Calculated properties

Task: estimate the r²SCAN result for I migration by the interstitial mechanism in TiSi (Pnma) (at rest I takes a site of Si and pushes that atom out, at the highest saddle for diffusion along [100], I next to 6 Ti and 3 Si, host Si/Ti displaced off the lattice sites).
Answer: shortest I-Ti distance 2.49 Å, shortest I-Si distance 2.84 Å, distance of I from the nearest ideal Si site (a vacated one) 0.43 Å and distance of I from the nearest vacated Ti site 3.1 Å